Calculated properties

Compound  Space group  System  Functional  Largest long-lived d-shell local moment in the paramagnetic state [μ_B]  Largest instantaneous d-shell magnetic moment [μ_B]  Quasiparticle mass enhancement
GdNiO3  R-3c  -  PBEsol+DMFT  0.570  1.348  2.611
hexagonal As1 Nb1 Ni1  P-62m, No. 189  on the lattice of MoNiAs  PBEsol+DMFT  0.113  1.728  1.173
Heusler NbRu₂Ga  Fm-3m, No. 225  -  PBEsol+DMFT  0.042  1.469  1.053
rhombohedral Co3 Fe1  R-3m, No. 166  -  PBEsol+DMFT  1.666  2.341  2.592